{"formula": "ordered Hg0.5Zn0.5Se", "sg": "Pna2_1, #33", "xc": "r2SCAN+rVV10", "r2SCAN-BTE phonon thermal conductivity at 300 K, maximised over all directions [W m⁻¹ K⁻¹]": 0.78}
{"formula": "LiAgCdSnSe2S2", "sg": "C2, #5", "case": "temperature: 300", "xc": "DFT (r2SCAN)", "r2SCAN-BTE phonon thermal conductivity at 300 K, maximised over all directions [W m⁻¹ K⁻¹]": 1.91, "κL (avg., isotopically pure, 300 K, r2SCAN-BTE) [W m⁻¹ K⁻¹]": 1.71, "four-phonon contribution to the total scattering rate of heat-carrying phonons at 300 K (r2SCAN) [%]": 23, "Λ at κ_cum/κL = 0.5 (r2SCAN phonon BTE, 300 K) [nm]": 63.0, "κph,a (300 K, r2SCAN BTE) [W m⁻¹ K⁻¹]": 1.62, "lattice thermal conductivity along the b axis at 300 K (BTE, r2SCAN) [W m⁻¹ K⁻¹]": 1.63}
{"formula": "ordered Ga0.5Al0.5F3", "sg": "R-3, #148", "case": "temperature: 300", "xc": "DFT (r2SCAN)", "r2SCAN-BTE phonon thermal conductivity at 300 K, maximised over all directions [W m⁻¹ K⁻¹]": 15.36, "κL (avg., isotopically pure, 300 K, r2SCAN-BTE) [W m⁻¹ K⁻¹]": 12.42, "four-phonon contribution to the total scattering rate of heat-carrying phonons at 300 K (BTE, r2SCAN) [%]": 6.9, "Λ at κ_cum/κL = 0.5 (r2SCAN phonon BTE, 300 K) [nm]": 23.8, "κph,a (300 K, r2SCAN BTE) [W m⁻¹ K⁻¹]": 10.91, "lattice thermal conductivity along the b axis at 300 K (BTE, r2SCAN) [W m⁻¹ K⁻¹]": 10.91}
{"formula": "ordered ZnSn0.5Si0.5P2", "sg": "I-4, #82", "case": "temperature: 300", "xc": "DFT (r2SCAN)", "r2SCAN-BTE phonon thermal conductivity at 300 K, maximised over all directions [W m⁻¹ K⁻¹]": 28.40, "κL (avg., isotopically pure, 300 K, r2SCAN-BTE) [W m⁻¹ K⁻¹]": 28.77, "four-phonon contribution to the total scattering rate of heat-carrying phonons at 300 K (BTE, r2SCAN) [%]": 8.1, "Λ at κ_cum/κL = 0.5 (r2SCAN phonon BTE, 300 K) [nm]": 513.3, "κph,a (300 K, r2SCAN BTE) [W m⁻¹ K⁻¹]": 28.40, "lattice thermal conductivity along the b axis at 300 K (BTE, r2SCAN) [W m⁻¹ K⁻¹]": 28.40}
{"formula": "CsDySb2Te5", "sg": "Pnma, #62", "xc": "r2SCAN+rVV10", "r2SCAN-BTE phonon thermal conductivity at 300 K, maximised over all directions [W m⁻¹ K⁻¹]": 1.13}
{"formula": "3C-AlN", "case": "temperature: 300", "xc": "DFT (r2SCAN)", "r2SCAN-BTE phonon thermal conductivity at 300 K, maximised over all directions [W m⁻¹ K⁻¹]": 312.84, "κL (avg., isotopically pure, 300 K, r2SCAN-BTE) [W m⁻¹ K⁻¹]": 313.17, "four-phonon contribution to the total scattering rate of heat-carrying phonons at 300 K (BTE, r2SCAN) [%]": 2.0, "Λ at κ_cum/κL = 0.5 (r2SCAN phonon BTE, 300 K) [nm]": 170.1, "κph,a (300 K, r2SCAN BTE) [W m⁻¹ K⁻¹]": 312.84, "lattice thermal conductivity along the b axis at 300 K (BTE, r2SCAN) [W m⁻¹ K⁻¹]": 312.84, "experiment": "AlN (P63mc): thermal conductivity 260 W/(m K) (ceramic, >99.8% purity)"}
{"formula": "BiZnO3", "sg": "R3", "xc": "DFT (r2SCAN)", "r2SCAN-BTE phonon thermal conductivity at 300 K, maximised over all directions [W m⁻¹ K⁻¹]": 2.04}
{"formula": "HgTe4", "sg": "P3_121, #152", "case": "temperature: 300", "xc": "r2SCAN+rVV10", "r2SCAN-BTE phonon thermal conductivity at 300 K, maximised over all directions [W m⁻¹ K⁻¹]": 0.62, "κL (avg., isotopically pure, 300 K, r2SCAN-BTE) [W m⁻¹ K⁻¹]": 0.53, "four-phonon contribution to the total scattering rate of heat-carrying phonons at 300 K (BTE, r2SCAN) [%]": 17.0, "Λ at κ_cum/κL = 0.5 (r2SCAN phonon BTE, 300 K) [nm]": 25.8, "κph,a (300 K, r2SCAN BTE) [W m⁻¹ K⁻¹]": 0.48, "lattice thermal conductivity along the b axis at 300 K (BTE, r2SCAN) [W m⁻¹ K⁻¹]": 0.48}
{"formula": "LaWN3", "sg": "R3c, #161", "case": "temperature: 300", "xc": "DFT (r2SCAN)", "r2SCAN-BTE phonon thermal conductivity at 300 K, maximised over all directions [W m⁻¹ K⁻¹]": 7.83, "κL (avg., isotopically pure, 300 K, r2SCAN-BTE) [W m⁻¹ K⁻¹]": 7.52, "four-phonon contribution to the total scattering rate of heat-carrying phonons at 300 K (BTE, r2SCAN) [%]": 5.6, "Λ at κ_cum/κL = 0.5 (r2SCAN phonon BTE, 300 K) [nm]": 15.2, "κph,a (300 K, r2SCAN BTE) [W m⁻¹ K⁻¹]": 7.83, "lattice thermal conductivity along the b axis at 300 K (BTE, r2SCAN) [W m⁻¹ K⁻¹]": 7.83}
{"formula": "Mg4Zr15O34", "sg": "P-1", "case": "temperature: 300", "xc": "DFT (r2SCAN)", "r2SCAN-BTE phonon thermal conductivity at 300 K, maximised over all directions [W m⁻¹ K⁻¹]": 1.97, "κL (avg., isotopically pure, 300 K, r2SCAN-BTE) [W m⁻¹ K⁻¹]": 1.82, "four-phonon contribution to the total scattering rate of heat-carrying phonons at 300 K (BTE, r2SCAN) [%]": 15.0, "Λ at κ_cum/κL = 0.5 (r2SCAN phonon BTE, 300 K) [nm]": 8.7, "κph,a (300 K, r2SCAN BTE) [W m⁻¹ K⁻¹]": 1.71, "lattice thermal conductivity along the b axis at 300 K (BTE, r2SCAN) [W m⁻¹ K⁻¹]": 1.91}
{"formula": "MoBSe3", "sg": "P-3m1, #164", "case": "temperature: 300", "xc": "r2SCAN+rVV10", "r2SCAN-BTE phonon thermal conductivity at 300 K, maximised over all directions [W m⁻¹ K⁻¹]": 66.15, "κL (avg., isotopically pure, 300 K, r2SCAN-BTE) [W m⁻¹ K⁻¹]": 62.66, "four-phonon contribution to the total scattering rate of heat-carrying phonons at 300 K (BTE, r2SCAN) [%]": 2.7, "Λ at κ_cum/κL = 0.5 (r2SCAN phonon BTE, 300 K) [nm]": 139.6, "κph,a (300 K, r2SCAN BTE) [W m⁻¹ K⁻¹]": 66.15, "lattice thermal conductivity along the b axis at 300 K (BTE, r2SCAN) [W m⁻¹ K⁻¹]": 66.15}
{"formula": "Y2InGa3O9", "sg": "P63cm", "case": "temperature: 300", "xc": "DFT (r2SCAN)", "r2SCAN-BTE phonon thermal conductivity at 300 K, maximised over all directions [W m⁻¹ K⁻¹]": 12.98, "κL (avg., isotopically pure, 300 K, r2SCAN-BTE) [W m⁻¹ K⁻¹]": 10.66, "four-phonon contribution to the total scattering rate of heat-carrying phonons at 300 K (BTE, r2SCAN) [%]": 3.7, "Λ at κ_cum/κL = 0.5 (r2SCAN phonon BTE, 300 K) [nm]": 72.5, "κph,a (300 K, r2SCAN BTE) [W m⁻¹ K⁻¹]": 9.28, "lattice thermal conductivity along the b axis at 300 K (BTE, r2SCAN) [W m⁻¹ K⁻¹]": 9.28}